HSE06 on r²SCAN geometries gives an O atom (bonded to 4 In at 2.12 to 2.23 Å) in amorphous InGaO_x (In/Ga = 1/2) (defect-free, melt-quenched sample 4) (remark: such values missed their lab check; a learned potential made the glass) a ¹⁷O quadrupole coupling constant (C_Q) of 2.23 MHz.